Calculated properties

DFT (LDA) gives Hf2ZrCN2 (space group I4mm) a near-Fermi-level density of states (DOS, window half-width ≈ 0.2 eV) of 0.242 states/eV per atom. DFT-PBE gives WMoO4 (space group P-421m) a mean atomic volume of 11 A^3/atom. DFT (r2SCAN) gives molybdenum (space group Fm$\bar{3}$m, #225) a near-Fermi-level density of states (DOS, window half-width ≈ 0.2 eV) of 1.219 states/eV per atom and a mean carrier speed at the Fermi energy of 5.560 10⁵ m/s. rev-vdW-DF2 predicts that NbWSi$_{4}$ (space group C2/m, #12) (+1.5% strain applied along the [010] axis) has a near-Fermi-level density of states (DOS, window half-width ≈ 0.2 eV) of 0.256 states/eV per atom.